Task: estimate the r2SCAN meta-GGA result for the Ti_Cu-C_i pair in Cu (copper) (No. 225) (cell with 108 lattice sites, defect–defect distance 4.08 Å, 1 bridging host atom, C 6-fold coordinated to Cu) (remark: not checked against measurements).
Answer: pair binding energy (positive when binding is favorable) -0.005 eV